At the HSE level, a manganese-for-titanium substitution (MnTi) in rutile (titanium(IV) oxide) (charge +1, spin 2, about C1 symmetry, nucleus: Ti with 6 O at 1.81 to 2.19 Å, 3.82 Å from the atom with the most spin, mean of 2 alike) (remark: not checked against measurements; a lower, rearranged state exists; the sign means little, as η is near 1) shows an e²qQ/h of ⁴⁷Ti of 23.8 MHz and a quadrupole asymmetry parameter of 1.

According to HSE, a molybdenum-for-titanium substitution (MoTi) in tetragonal strontium titanium trioxide [I4/mcm, tetragonal] (charge +1, spin 1/2, about C1 symmetry, nucleus: Ti with 6 O at 1.89 to 2.02 Å, 3.92 Å from the atom with the most spin) (remark: not checked against measurements; some of the distortion may be the host's own) has an e²qQ/h of ⁴⁷Ti of 2.69 MHz and a quadrupole asymmetry parameter of 0.75.